Calculated properties

Task: estimate the r²SCAN result for an In atom (bonded to 6 O; 2.56 Å from the defect) at interstitial H (charge +1; as a hydroxyl; nearest metals Zn at 2.3 Å, Zn at 2.5 Å, In at 2.5 Å, In at 2.6 Å and In at 2.8 Å) in amorphous InGaZnO4 (remark: such values missed their lab check, which had only other elements; a learned potential made the glass).
Answer: ¹¹⁵In quadrupole coupling C_Q (eQV_zz/h) 287 MHz and asymmetry η_Q of the quadrupole coupling tensor 0.26